DFT results

Q: What does r2SCAN+rVV10 give for Si6H18F2N2Pd (space group C2/m)?
A: The formation energy per atom is -0.25 eV per atom.

Q: What does DFT-PBEsol give for Ti3VAl2N2 (space group P-3m1)?
A: The formation energy per atom is -1.21 eV per atom.

Task: estimate the DFT-HSE06 result for LiBa2CuSb2 (space group P-6m2).
Answer: formation energy per atom -0.98 eV per atom

Q: What does DFT-PBEsol give for CdZrSi2O7 (space group C2)?
A: The formation energy per atom is -2.69 eV per atom.

Q: What does GAM give for CoNiV2Sb4 (space group P312) (remark: doubtful: it includes the strain energy of another functional's geometry)?
A: The formation energy per atom is 0.23 eV per atom.

Q: What does LAK give for ordered Sn0.5Ge0.5S0.5Se0.5 (space group P2/m) (remark: doubtful: it includes the strain energy of another functional's geometry)?
A: The formation energy per atom is -0.13 eV per atom.

Q: What does DFT-HSE06 give for cubic ScPb2TaO6 (space group Fm-3m)?
A: The formation energy per atom is -2.44 eV per atom.

Q: What does DFT-HSE06 give for Sr2TiPtO6 (space group I4/m)?
A: The formation energy per atom is -2.46 eV per atom.

Task: estimate the DFT-PBEsol result for RbBeAs (space group P63/mmc).
Answer: formation energy per atom -0.34 eV per atom

Task: estimate the optB86b-vdW result for TiZrCN (space group P4mm).
Answer: formation energy per atom -1.43 eV per atom

Task: estimate the DFT-r2SCAN result for IrCuS4 (space group Cmmm).
Answer: formation energy per atom -0.05 eV per atom

Q: What does DFT-PBEsol give for Co3Rh5 (space group P4/mmm)?
A: The formation energy per atom is 0.07 eV per atom.

Q: What does rev-vdW-DF2 give for WSn3S2Se6 (space group P3m1)?
A: The formation energy per atom is -0.31 eV per atom.

Q: What does vdW-DF2 give for AlBiTe (space group Cmc21) (remark: doubtful: it includes the strain energy of another functional's geometry)?
A: The formation energy per atom is -0.21 eV per atom.

Q: What does DFT-r2SCAN give for ScRhCoSi2 (space group F222)?
A: The formation energy per atom is -0.90 eV per atom.

Q: What does DFT-PBEsol give for Na5CuAs2 (space group R-3m)?
A: The formation energy per atom is -0.34 eV per atom.